DFT results

Formula & Space group & Theory & Remark & Pugh's ductility index (B/G) & Longitudinal sound velocity [km s⁻¹] & Transverse sound velocity [km s⁻¹] & Average sound velocity [km s⁻¹] & Debye temperature θD [K] & κ_min [W/(m·K)] \\
\hline
Sr₃Al₄Ge₂ & P6̄2m, #189 & r²SCAN & metallic, and in good metals electrons carry most of the heat & 1.67 & 4.78 & 2.76 & 3.06 & 316 & 0.69 \\
Y₂Ge₅ & Pmmn, #59 & r²SCAN & metallic, and in good metals electrons carry most of the heat & 1.47 & 4.99 & 2.98 & 3.30 & 356 & 0.80 \\
Ba3Pd2Ga2 & Immm & r²SCAN & metallic, and in good metals electrons carry most of the heat & 4.35 & 2.74 & 1.15 & 1.30 & 124 & 0.29 \\
Au₂GeTe₃ & Imm2, #44 & r2SCAN+rVV10 & metallic, and in good metals electrons carry most of the heat & 3.63 & 3.17 & 1.42 & 1.60 & 154 & 0.35 \\
NiRh₃Pt₄ & I4/mmm, #139 & r²SCAN & metallic, and in good metals electrons carry most of the heat & 2.33 & 4.85 & 2.53 & 2.83 & 348 & 0.94 \\
PdGaSb & F4̄3m, #216 & r²SCAN & metallic, and in good metals electrons carry most of the heat & 6.42 & 3.85 & 1.38 & 1.57 & 171 & 0.49 \\
Sr₂Pt₅Au₅ & Pmmm, #47 & r²SCAN & metallic, and in good metals electrons carry most of the heat & 2.58 & 3.76 & 1.90 & 2.13 & 234 & 0.57 \\
NaCo(SO₄)F·2H₂O & P2₁/m, #11 & r2SCAN+U & - & 2.19 & 5.17 & 2.76 & 3.08 & 430 & 1.3 \\
Ca₂CuRuO₆ & P2₁/c, #14 & r²SCAN & - & 2.22 & 7.17 & 3.81 & 4.25 & 568 & 1.7 \\
Pd3AuBi & P21/m & r²SCAN & metallic, and in good metals electrons carry most of the heat & 5.11 & 3.56 & 1.40 & 1.59 & 183 & 0.53 \\
Ag₂GeTe₃ & Cmc2₁, #36 & r2SCAN+rVV10 & - & 3.41 & 3.26 & 1.50 & 1.69 & 160 & 0.35 \\
V₄W₃Cr₂ & C2/m, #12 & r²SCAN & metallic, and in good metals electrons carry most of the heat & 3.35 & 5.50 & 2.54 & 2.86 & 357 & 1.0 \\